monoclinic tritin tetraoxide [P21/c, No. 14] (uniaxial [001] strain of +1.5%) was studied in rev-vdW-DF2, where its hole effective mass (harmonic mean over directions) equals 2.325 m0, its ΔE vs. the undeformed cell equals 0.810 meV atom⁻¹ and its uniaxial stress σ (positive in tension) equals 1.146 GPa. Within EV93, monoclinic MgPb5Se6 [C2/m, No. 12] (remark: doubtful) is found to have a hole effective mass (harmonic mean over directions) of 0.360 m0. triclinic C6H16O14 [P-1, No. 2] (biaxial ε_∥ = -1%, (001) plane) was studied in rVV10, where its hole effective mass (harmonic mean over directions) equals 1.855 m0. Within PBEsol, rhombohedral CdPb3Te4 [R-3m, No. 166] (biaxially strained by +2.4% in the (0001) plane, cell otherwise fixed) is found to have a hole effective mass (harmonic mean over directions) of 0.245 m0, a ΔE vs. the undeformed cell of 11.29 meV atom⁻¹ and an average in-plane normal stress (+ tensile, − compressive) of 2.257 GPa. monoclinic C20H12As4S4 [C2/c, No. 15] was studied in r2SCAN+D3(BJ)-ATM, where its hole effective mass (harmonic mean over directions) equals 3.274 m0. Within PBEsol, triclinic GaAl5N5As [P1, No. 1] (biaxially strained by +2.4% in the (001) plane, cell otherwise fixed) is found to have a hole effective mass (harmonic mean over directions) of 0.722 m0, a ΔE vs. the undeformed cell of 15.84 meV atom⁻¹ and an average in-plane normal stress (+ tensile, − compressive) of 8.272 GPa. BeMg3S2Se2 [R3m] (-2.25% biaxial strain in the (10-10) plane, other dimensions held) was studied in TASK, where its hole effective mass (harmonic mean over directions) equals 0.701 m0. PdS2Br6 [P-1] (at 2 GPa) was studied in optB88-vdW (remark: doubtful), where its hole effective mass (harmonic mean over directions) equals 0.834 m0.